Computed values

amorphous SiO2 with 4.1 OH/nm², inhibitor layer of (diethylamino)trimethylsilane (bound by SiMe3(NEt2) + H* → SiC3H9* + C4H11N), supercell area of 1.45 nm²
functional: ωB97M-V//r²SCAN+rVV10
remark: r2SCAN+rVV10 missed its lab check on layers' densities and losses; one patch of a glass that a learned potential made; the slab has a lower form
saturation uptake per unit area, until sites run out or further molecules gain over 0.5 eV less than the first: 3.4 molecules per nm²

amorphous HfO2 with 6.7 OH/nm², inhibitor layer of (tert-butyl)(dimethylamino)dimethylsilane (bound by SiMe2(tBu)(NMe2) + H* → SiC6H15* + C2H7N), supercell area of 1.19 nm²
functional: ωB97M-V//r²SCAN+rVV10
remark: r2SCAN+rVV10 missed its lab check on layers' densities and losses; one patch of a glass that a learned potential made; this layer may not form
saturation uptake per unit area, until sites run out or further molecules gain over 0.5 eV less than the first: 1.7 molecules per nm²

amorphous Si3N4 with 4.3×10¹⁴ cm⁻² NH2 and 4.3×10¹⁴ cm⁻² NH, inhibitor layer of benzotriazole (bound by benzotriazole + NH2* → C6H4N3* + NH3), supercell area of 1.16 nm²
functional: ωB97M-V//r²SCAN+rVV10
remark: r2SCAN+rVV10 missed its lab check on layers' densities and losses; one patch of a glass that a learned potential made; the slab has a lower form
saturation uptake per unit area, until sites run out or further molecules gain over 0.6 eV less than the first: 3.4 molecules per nm²

clean W(110) surface, inhibitor layer of CF3COOH (bound by CF3COOH → C2OF3* + O* + ½ H2), supercell area of 1.48 nm²
functional: rev-vdW-DF2//r²SCAN+rVV10
remark: r2SCAN+rVV10 missed its lab check on layers' densities and losses; the first product reacted further
saturation uptake per unit area, until sites run out or further molecules gain over 2.0 eV less than the first: 3.4 molecules per nm²

clean Mo(110) surface, inhibitor layer of 3-hexyne (bound by hexyne → C6H9* + ½ H2), supercell area of 1.54 nm²
functional: rev-vdW-DF2//r²SCAN+rVV10
remark: r2SCAN+rVV10 missed its lab check on layers' densities and losses
saturation uptake per unit area, until sites run out or further molecules gain over 2.0 eV less than the first: 3.3 molecules per nm²

amorphous MoO3 with 4.1 OH per nm² (a model of molybdenum's native oxide), inhibitor layer of trimethoxy(propyl)silane (bound by Si(nPr)(OMe)3 → SiC5H13O2* + CH3O*), 1.46 nm² cell
functional: ωB97M-V//r²SCAN+rVV10
remark: r2SCAN+rVV10 missed its lab check on layers' densities and losses; not fully relaxed; one patch of a glass that a learned potential made; the reference surface relaxed to a lower form
saturation uptake per unit area, until sites run out or further molecules gain over 0.5 eV less than the first: 1.4 molecules per nm²

bare TiN(100) slab, inhibitor layer of benzotriazole (bound by benzotriazole → C6H4N3* + ½ H2), supercell area of 1.78 nm²
functional: RPBE//r²SCAN+rVV10
remark: r2SCAN+rVV10 missed its lab check on layers' densities and losses; its electronic state is in doubt
saturation uptake per unit area, until sites run out or further molecules gain over 1.3 eV less than the first: 3.9 molecules per nm²

bare Ru(0001), inhibitor layer of benzotriazole (bound by benzotriazole → C6H5N3*), 1.57 nm² cell
functional: r²SCAN+rVV10
remark: this method missed its lab check on layers' densities and losses
saturation uptake per unit area, until sites run out or further molecules gain over 2.1 eV less than the first: 1.9 molecules per nm²

bare Cu(111), inhibitor layer of 1,2,4-triazole (bound by triazole → C2H2N3* + ½ H2), 1.48 nm² cell
functional: rev-vdW-DF2//r²SCAN+rVV10
remark: r2SCAN+rVV10 missed its lab check on layers' densities and losses
saturation uptake per unit area, until sites run out or further molecules gain over 0.5 eV less than the first: 4.7 molecules per nm²

amorphous Al2O3 with 7.2 OH per nm², inhibitor layer of hexanethiol (bound by HexSH + OH* → C6H13S* + H2O), 1.11 nm² cell
functional: r²SCAN+rVV10
remark: this method missed its lab check on layers' densities and losses; one patch of a glass that a learned potential made; the slab has a lower form
saturation uptake per unit area, until sites run out or further molecules gain over 0.5 eV less than the first: 4.5 molecules per nm²